Compound, System, Functional, Remark, Intrinsic-atomic-orbital (IAO) charge of C (ground state) [e]
SiO2 on 4H-SiC(11-20), C atom (bonded to 1 C at 1.51 Å and 3 Si at 1.96 to 1.99 Å; 1.6 Å from the defect's centre; 5.5 Å into the 4H-SiC from the interface) at a Si vacancy (charge +2; 6.8 Å into the 4H-SiC from the interface) in a stack, HSE, one small model of the interface; atoms move off their sites, -0.71
bilayer of a-Al2O3 on top of a-In3GaZn2O8, added C atom (bonded to 2 O at 1.25 to 1.30 Å and 1 In at 2.17 Å; 0.4 Å into the amorphous Al2O3 from the interface) at C on O's site with added H (charge +5; 0.7 Å into the amorphous In3GaZn2O8 from the interface) in a stack, HSE, one small model of the interface; includes a wider rearrangement of the stack; an unsure alignment; atoms move off their sites, 0.35